Computed values

LAK with a full core hole on r2SCAN geometries predicts that an O atom (neighbours Ga at 1.88 Å (which has 5 O), In at 2.05 Å (6 O), In at 2.32 Å (7 O)) in a-In-Ga-O (cation ratio In:Ga = 1:1) (defect-free, quenched sample 1, 1 eV broadening, energy scale calibrated to ZnO's measured peak) (remark: such values missed their lab check; a learned potential made the glass) has a leading-edge position of the O K-edge XAS at σ$_{abs}$ = 0.25 Mb of 531.27 eV, an intensity-weighted mean energy of the O K-edge absorption (528–548 eV) of 538.37 eV, an energy of the 1st of 2 peaks in the oxygen K-edge X-ray absorption spectrum of 533.2 eV and an energy of the 2nd of 2 maxima in the oxygen K-edge X-ray absorption spectrum of 538.4 eV.

LAK with a full core hole on r2SCAN geometries predicts that an O atom (neighbours Zn at 1.90 Å (which has 4 O), Zn at 1.92 Å (4 O), Zn at 2.00 Å (4 O), Zn at 2.01 Å (5 O)) in amorphous In-Ga-Zn-O (In:Ga:Zn = 4:2:3) (defect-free, quenched sample 1, 1 eV broadening, energy scale calibrated to ZnO's measured peak) (remark: such values missed their lab check; a learned potential made the glass) has a leading-edge position of the O K-edge XAS at σ$_{abs}$ = 0.25 Mb of 532.33 eV, an intensity-weighted mean energy of the O K-edge absorption (528–548 eV) of 538.79 eV, an energy of the 1st of 3 peaks in the oxygen K-edge X-ray absorption spectrum of 534.5 eV, an energy of the 2nd of 3 maxima in the oxygen K-edge X-ray absorption spectrum of 535.8 eV and an O K-edge photoabsorption peak location (no. 3 of 3) of 543.5 eV.

r2SCAN with half a core hole gives an O atom (of a hydroxyl; neighbours Ga at 1.93 Å (which has 4 O), Ga at 2.05 Å (5 O), In at 2.57 Å (5 O); H at 0.982 Å; 0.98 Å from the defect) at interstitial H (charge +1; as a hydroxyl; nearest metals Ga at 2.3 Å, Ga at 2.5 Å, In at 3.2 Å, Ga at 3.4 Å and In at 3.5 Å) in non-crystalline InGaZnO$_{4}$ formed by cooling at 270 kelvin per picosecond (1 eV broadening, energy scale calibrated to ZnO's measured peak) (remark: such values missed their lab check; a learned potential made the glass; includes a lasting rearrangement of the glass) a leading-edge position of the O K-edge XAS at σ$_{abs}$ = 0.25 Mb of 534.26 eV, an intensity-weighted mean energy of the O K-edge absorption (528–548 eV) of 539.96 eV and an O K-edge NEXAFS peak energy (sole peak) of 538.3 eV.

LAK with a full core hole on r2SCAN geometries predicts that an O atom (neighbours Ga at 1.88 Å (which has 5 O), Zn at 1.91 Å (4 O), Ga at 2.00 Å (5 O), In at 2.19 Å (6 O)) in amorphous In-Ga-Zn oxide (In:Ga:Zn = 1:3:2) (defect-free, quenched sample 3, 1 eV broadening, energy scale calibrated to ZnO's measured peak) (remark: such values missed their lab check; a learned potential made the glass) has a leading-edge position of the O K-edge XAS at σ$_{abs}$ = 0.25 Mb of 532.99 eV, an intensity-weighted mean energy of the O K-edge absorption (528–548 eV) of 538.99 eV, an energy of the 1st of 2 peaks in the oxygen K-edge X-ray absorption spectrum of 535.2 eV and an energy of the 2nd of 2 maxima in the oxygen K-edge X-ray absorption spectrum of 541.1 eV.